DFT results

crystal	space group	system	theory	defect formation energy [eV]
Cd$_2$ZnSSe$_2$	P3m1, no. 156	neutral point defect $\mathrm{v_{S}}$ (next to 1 Cd and 3 Zn), 36 atoms per supercell, pure elements as reference	GGA-PBEsol	2.9